Simulation summary

Task: estimate the r2SCAN result for the point defect Pd_Cu in stannite Cu2ZnSnSe4 (1/8 substitution).
Answer: lattice parameter along the a axis 5.683 Å, lattice parameter c 11.54 Å, mean distance between the dopant and its 4 nearest neighbours 2.490 Å and per-atom volume change ΔV/V0 0.758 %

Task: estimate the r2SCAN+D3(BJ) result for the point defect Ag_Ge (site 2 of 2) in HfGe3O8 (P2/m, monoclinic) (1/12 substitution).
Answer: substitution energy E_sub 6.94 eV

Q: What does HSE06 give for AgCu7 (P2/m, monoclinic)?
A: The cell volume per atom is 12.7 Å³ per atom.

Task: estimate the r2SCAN result for BaMgIn3 (I-4m2, tetragonal).
Answer: compression modulus 40 GPa

Q: What does HSE06 give for Sb substituting for Ge in Hf2Ge (I4/mcm) (1 in 8)?
A: The DOS near EF (about ±0.4 eV) is 0.281 states/eV per atom.

Q: What does PBEsol give for AgHg2InSe2S2 (Fmm2, orthorhombic)?
A: The E_f is -0.29 eV atom⁻¹.

Q: What does r2SCAN give for the (110) facet of MnRh2Ga (Fm-3m, cubic) (film thickness 10.6 Å)?
A: The net spin moment is 1.17 μB per atom.

Task: estimate the BEEF-vdW result for the point defect In_Si in ilmenite-type ZnSiO3 (1/8 substitution).
Answer: M_tot per cell 0.999 μ_B and largest local spin magnetic moment μ_spin 0.094 μ_B

Q: What does HSE06 give for an atomically thin sheet of TlCdFBr2 (P2_1/m, monoclinic) (2 monolayers)?
A: The electron affinity (EA) is 2.95 eV.

Q: What does r2SCAN give for a neutral Mn vacancy in Sc2MnNi2 (C2/m) (30-atom cell, from the pure elements)?
A: The formation energy E_f is 1.80 eV.

Q: What does PBEsol give for the (010) facet of BiGaSe3 (P2_1/m, monoclinic) (film thickness 7.8 Å) (remark: doubtful: the cells may differ in a second way, such as a distortion that only some of them made, so their differences needn't come from the stated change)?
A: The E_surf is 0.28 J/m².

Q: What does r2SCAN give for the neutral point defect V_Sr in Sr6Mg2N (Fm-3m, cubic) (periodic cell with 36 atoms)?
A: The average outward displacement of the defect's nearest neighbors is 0.227 Å and the maximum atomic displacement in the host lattice is 0.274 Å.

Q: What does PBEsol give for Pd3Ni7 (C2/m, monoclinic)?
A: The DOS near EF (about ±0.4 eV) is 1.482 states/eV per atom, the spin polarization ratio near the Fermi energy is -63.46 % and the largest local spin magnetic moment μ_spin is 0.761 μ_B.

Task: estimate the r2SCAN result for the (10-10) facet of Ti3Mo3Ge2Si (P-62m, hexagonal) (film thickness 12.0 Å).
Answer: work function φ 4.20 eV

Task: estimate the r2SCAN result for the (001) facet of Si3C (Cmcm, orthorhombic) (film thickness 5.0 Å).
Answer: E_surf 1.63 J/m²

Task: estimate the r2SCAN result for the neutral point defect V_N (next to 6 Hf) in Hf4NbC2N3 (C2/m, monoclinic) (periodic cell with 30 atoms).
Answer: average outward displacement of the defect's nearest neighbors 0.057 Å and maximum atomic displacement in the host lattice 0.084 Å